With DFT (PBEsol), we obtain for HoIr3 (Pm-3m) a shear modulus of 111.7 GPa and a Young's modulus of 291 GPa.
Calculations on CdCoS2 (R3m) with DFT (r2SCAN) yield a shear modulus of 23 GPa and a Young's modulus of 61 GPa.
With DFT (r2SCAN), we obtain for Ag2K8MoS8 (C2) a shear modulus of 6 GPa and a Young's modulus of 15 GPa.
With DFT (r2SCAN), we obtain for B2S3 (Cm) a shear modulus of 9 GPa and a Young's modulus of 21 GPa.
With DFT (r2SCAN), we obtain for HMn3Ru (P4/mmm) a shear modulus of 64 GPa and a Young's modulus of 165 GPa.
Calculations on Hf2Ni3Cu4Cd2Zn (Cmc21) with r2SCAN+rVV10 yield a shear modulus of 67.8 GPa and a Young's modulus of 178 GPa.
With DFT (r2SCAN), we obtain for La2CoAs4 (Pm) a shear modulus of 43 GPa and a Young's modulus of 108 GPa.
With r2SCAN+U, we obtain for Li12MnO7 (R-3m) a shear modulus of 72 GPa and a Young's modulus of 173 GPa.
With r2SCAN+rVV10, we obtain for Ag2MgSnSe4 (I-42m) a shear modulus of 12 GPa and a Young's modulus of 33 GPa.
Calculations on Cu3Nb2O8 (P-1) with r2SCAN+U yield a shear modulus of 55 GPa and a Young's modulus of 143 GPa.
With r2SCAN+U, we obtain for AlFeIn2O6 (P-6m2) a shear modulus of 85 GPa and a Young's modulus of 222 GPa.
With DFT (r2SCAN), we obtain for Cu2GaMn6 (I4/mmm) a shear modulus of 54 GPa and a Young's modulus of 136 GPa.
Calculations on Fe3Ni13 (P-6m2) with DFT (r2SCAN) yield a shear modulus of 102 GPa and a Young's modulus of 263 GPa.
Calculations on Cu6PdPt3 (P21/m) with DFT (r2SCAN) yield a shear modulus of 56 GPa and a Young's modulus of 154 GPa.
With DFT (r2SCAN), we obtain for Co3Fe2MnSi2Ta4 (Amm2) a shear modulus of 134 GPa and a Young's modulus of 337 GPa.
With r2SCAN+rVV10, we obtain for Cd4TeSe3 (P-4m2) a shear modulus of 14 GPa and a Young's modulus of 39 GPa.
Calculations on ordered ScGa0.5Al0.5 (Fm-3m) with DFT (PBEsol) yield a shear modulus of 39 GPa and a Young's modulus of 101 GPa.
Calculations on BaO4Sc2 (C2/c) with DFT (r2SCAN) yield a shear modulus of 66 GPa and a Young's modulus of 169 GPa.
With DFT (r2SCAN), we obtain for Nb7O8 (Cmmm) a shear modulus of 124 GPa and a Young's modulus of 316 GPa.
With DFT (r2SCAN), we obtain for AlBe2NO2 (R3m) a shear modulus of 185 GPa and a Young's modulus of 440 GPa.
Calculations on AsF5 (R32) with r2SCAN+rVV10 yield a shear modulus of 5 GPa and a Young's modulus of 14 GPa.
Calculations on Ni4Pd4Te (I4/mmm) with DFT (r2SCAN) yield a shear modulus of 43 GPa and a Young's modulus of 119 GPa.
Calculations on Sr2NiRhO6 (I4/m) with r2SCAN+U yield a shear modulus of 52 GPa and a Young's modulus of 139 GPa.
With r2SCAN+U, we obtain for O5Ti3 (C2/c) a shear modulus of 52 GPa and a Young's modulus of 140 GPa.